{"formula": "an N vacancy near the interface of pseudomorphic Al0.5Ga0.5N on GaN(0001)", "case": "4.1 Å into the Al0.5Ga0.5N from interface 2, the N face, (000-1), of GaN against Al0.5Ga0.5N, at a site bonded to 2 Al + 2 Ga", "xc": "TASK", "remark": "one site in one model; shallow levels aren't counted", "equilibrium charge state with EF = E_VBM of GaN [e]": 1, "favored charge state under n-type-limit conditions, EF = EC of GaN [e]": -1}
{"formula": "amorphous indium gallium oxide with an atomic In:Ga ratio of 1:5", "case": "O atom (bonded to 2 In and 1 Ga; 3.68 Å from the defect) at an O vacancy holding one H (charge -1; as H on metal; the missing O was bonded to 1 In and 2 Ga; nearest metals Ga at 1.8 Å, In at 2.1 Å, Ga at 2.1 Å, Ga at 3.4 Å and Ga at 3.6 Å)", "xc": "LAK on r²SCAN geometries", "remark": "such values missed their lab check; a learned potential made the glass; metals trap two of the electrons, and in HSE06 such forms are almost never as stable as charge +1", "¹⁷O NMR quadrupolar coupling parameter C_Q [MHz]": 5.17}
{"formula": "Si-rich a-SiN:H (13% H) containing one added Ir atom", "case": "+3 charge state, Fermi level at the middle of the gap, averaged over supercells using the most stable site in each", "xc": "r²SCAN+rVV10 on r²SCAN geometries", "remark": "not checked against measurements; the glass is a bond-switching model", "heat of solution relative to bulk Ir [eV]": 3.70, "formation energy with μ_Ir set to the energy of an isolated Ir atom [eV]": -3.88}
{"formula": "borophosphosilicate glass (BPSG) with 3 B and 2 P atoms per 14 Si atoms (Si28B6P4O75 cell)", "case": "reaction Si-O + HCl → Si-Cl + H-O of one molecule with one Si-O bond, unreacted host alone, at one 1.62 Å bond selected for a low saddle-point energy, between the attacked Si (bonded to 4 O) and the leaving O (bonded to 2 Si, bond angle 137°)", "xc": "r²SCAN+rVV10", "remark": "the glass is a bond-switching model", "attacked-Si Bader charge [e]": 3.27, "AIM charge on the departing oxygen atom [e]": -1.63}
{"formula": "beta-Ga2O3", "case": "iron-lithium pair (Fe(Ga)–Li(Ga)), charge -1, spin 2, on the Ga site with 4 O at a mean 1.84 Å and the Ga site with 6 O at a mean 2.00 Å, about C1 symmetry, nucleus: Ga with 6 O at 1.93 to 2.07 Å, 3.03 Å from the atom with the most spin", "xc": "r²SCAN on HSE06 geometries", "remark": "the isotropic part lacks core polarization; in a test radical the isotropic part was over 25% off the all-electron value", "gallium-69 contact hyperfine constant [MHz]": 16.2, "Ga-69 dipolar hyperfine constant A_dip (A∥ = A_iso + 2A_dip) [MHz]": 1.52}
{"formula": "InGaZnO4", "sg": "P2/m", "case": "tin-vacancy pair (Sn(Ga)–v(Ga)), ordered cations, spin moment of 1 μB in the -1 charge state and 0 μB in the -2 charge state", "xc": "HISS", "remark": "one charge is never the lowest (negative U); such values missed their lab check", "spectral width of the emission at T = 0 K (e⁻ capture, initial q = -1) [eV]": 0.52, "emission bandwidth at 0 K for hole capture by a center of charge -2 [eV]": 0.42}
{"formula": "rearranged form of bare monoclinic HfO2(001), then modified (O replaced by 2 F: 0.9 per nm²)", "case": "recoil ejection of HfF from the surface, kick along the outward normal to the group HfF as a whole with ligands that it shared with its neighbours, which has 6 Hf-O and 1 F-Hf bonds to the surface and whose Hf lies 1.42 Å below the highest atom, 1.06 nm² cell at 0 K, one trajectory after a recoil of 23.85 eV, the departing fragment being the kicked atoms with any ligands that hung on them, less any that have broken away", "xc": "r²SCAN molecular dynamics", "E_kin,n of the outgoing fragment at 315.27 fs [eV]": 0.90}
{"formula": "(0001)-oriented α-Al2O3 with its surface hydroxylated to 15.3 bridging OH per nm²", "case": "C atom (in a molecule with no bond to the surface; bonded to 3 H and C) of intact adsorbed EtCOOH, at a coverage of 0.73/nm²", "xc": "HSE06 ΔSCF on r²SCAN+rVV10 geometries", "C 1s BE (vs. E_vac of the adsorbate-free surface, one-point calibration to experiment) [eV]": 290.11}
{"formula": "gaseous Ga(MeCp)Me2", "case": "name: dimethyl(methylcyclopentadienyl)gallium", "xc": "G0W0@ωB97X-D3(BJ)//ωB97X-D3(BJ)", "remark": "not checked against measurements", "negative of the energy of occupied level 14 relative to vacuum, counted from the highest, degenerate levels grouped [eV]": 17.8, "negative of the energy of occupied level 15 relative to vacuum, counted from the highest, degenerate levels grouped [eV]": 21.1, "negative of the energy of occupied level 16 relative to vacuum, counted from the highest, degenerate levels grouped [eV]": 21.7, "negative of the energy of occupied level 17 relative to vacuum, counted from the highest, degenerate levels grouped [eV]": 22.1, "negative of the energy of occupied level 18 relative to vacuum, counted from the highest, degenerate levels grouped [eV]": 23.6, "negative of the energy of occupied level 19 relative to vacuum, counted from the highest, degenerate levels grouped [eV]": 25.3}
{"formula": "amorphous oxide with a metal composition of In:Ga:Zn = 10:1:1", "case": "105 O atoms, pristine structure from quench run 7", "xc": "r2SCAN", "remark": "such values missed their lab check; a learned potential made the glass", "¹⁷O C_Q magnitude averaged over all sites [MHz]": 3.12, "mean abs(C_Q) of ¹⁷O (42 sites, O–metal CN = 3) [MHz]": 4.36, "mean abs(C_Q) of ¹⁷O (62 sites, O–metal CN = 4) [MHz]": 2.32}
{"formula": "In on Al's site near the interface of amorphous Al2O3 on amorphous InGaZnO4", "case": "4.5 Å into the amorphous Al2O3 from interface 2, at a site bonded to 5 O", "xc": "TASK", "remark": "one site in one model; shallow levels aren't counted", "stable charge state across the a-InGaZnO4 band gap [e]": 0.00}
{"formula": "otherwise clean Ge(001)-2×1", "case": "reaction SnH2* → Sn* + H2(g) (elimination from an adsorbed fragment; the group's H leaves with one of its own H atoms) bridging neighbouring atoms of two dimers in one row (Ge and Ge), 2.56 nm² cell", "xc": "r²SCAN+rVV10", "remark": "not checked against measurements; a state with two lone dangling bonds may have a lower, spin-polarized form; the surface rearranged as it relaxed", "energy barrier [eV]": 0.89, "reverse reaction barrier relative to the adsorbed product state [eV]": 0.81}
{"formula": "amorphous oxide with a metal composition of In:Ga:Zn = 2:3:1", "case": "O atom (bonded to 1 In and 2 Ga; 1.73 Å from the defect) at an O vacancy holding two H (charge +2; as one H on metal and a hydroxyl; the missing O was bonded to 1 In and 2 Ga; nearest metals Ga at 1.8 Å, In at 2.2 Å, Ga at 2.5 Å, Ga at 3.4 Å and Ga at 3.8 Å)", "xc": "r2SCAN", "remark": "not checked against measurements; a learned potential made the glass; without the cell's charged background, about 0.2 eV higher per unit of positive charge; with the core hole its sign may differ", "initial-state O 1s binding energy relative to the average for oxygen in the defect-free film [eV]": 0.00, "initial-state oxygen 1s core-electron binding energy minus that of the same atom without the defect [eV]": 0.79}
{"formula": "dissociation of adsorbed cyclo[CH2CH2CH2CH2CH2] into cyclo[CH2CH2CH2CH2CH]* and H* on Si/Ti-terminated Ti5Si3(0001)", "xc": "RPBE//rev-vdW-DF2", "remark": "the program warned about an electronic state; the reactant is unbound in this method, so this means little", "activation barrier relative to the adsorbed reactant [eV]": 0.28}
{"formula": "zinc-blende-structure ZnS(110), clean", "case": "etch step *Zn + *SH + HBr(g) → *Zn-Br + H2S(g) (HBr turning SH into H2S; once the site has reacted with 1 HBr), lateral cell area of 1.22 nm²", "xc": "transition-state theory on RPBE//r²SCAN+rVV10", "remark": "not checked against measurements; a higher saddle may lie on the way; a lower path may exist; the barrier may be largely the molecule's release from another site; the saddle may be that of another motion", "base-10 logarithm of the forward rate per unoccupied site in s⁻¹, from the gas at 1 Torr, 25 °C": -8.7, "base-10 logarithm of the forward rate per unoccupied site in s⁻¹, from the gas at 1 Torr, 250 °C": -3.6, "base-10 logarithm of the forward rate per unoccupied site in s⁻¹, from the gas at 1 Torr, 600 °C": -0.8, "log10 of the kinetic constant in s⁻¹ for the adsorbed molecule passing over the barrier at 25 °C": 0.1}
{"formula": "gas-phase dissociative ionization e⁻ + Ta(CH2SiMe3)Cl4 → Ta(CH2SiMe3)Cl3⁺ + Cl + 2 e⁻", "xc": "ωB97M-V//ωB97X-D3(BJ)", "remark": "not checked against measurements", "thermochemical threshold Eth(0 K) [eV]": 10.34}